First-principles data

Calculations on the sodium gold gallium fluoride Na2AuGaF6 [C2/m, No. 12] (-0.5% biaxial strain in the (100) plane) with WC yield a theoretical smallest direct gap of 3.120 eV. With DFT-PBEsol, we obtain for SrCu2Se4 [I41/a] a mean atomic volume of 24 Å3/atom. Calculations on CsIBr [C2/m, No. 12] (C2/m order with 100% unlike pairs) with MACE-MPA-0 (machine-learned potential) yield a formation energy from the elements of -1.4 eV atom⁻¹. With PET-OMAD-S+D3(BJ) (machine-learned potential), we obtain for wolframite-type magnesium tungstate [P2/c, No. 13] (-1.5% uniaxial strain along [010]) an E_strained − E_unstrained of 1.228 meV per atom and an applied uniaxial stress (σ > 0 for tension) of -2.501 GPa. Calculations on the Nb-Ti compound Nb8Ti [I4/mmm, No. 139] (-3.6% biaxial strain in the (100) plane, other dimensions held) with PET-OMat-S (machine-learned potential) yield an E_strained − E_unstrained of 55.30 meV per atom and a mean in-plane stress (negative in compression) of -14.78 GPa. Calculations on the barium yttrium antimonide BaYSb [I4/mmm, No. 139] (on the lattice of BaYBi) with GAM yield a theoretical Eg of 0.0 eV. Calculations on the Nb-Ru-Co-Al compound NbRu5CoAl5 [I-4m2, No. 119] with DFT-r2SCAN yield a formation energy from the elements of -0.7 eV atom⁻¹. Calculations on the scandium iron gallium germanide Sc3FeGa3Ge2 [P-62m, No. 189] (-2% biaxial strain in the (10-10) plane) with PBEsol+DMFT yield a theoretical Eg of 0.0 eV.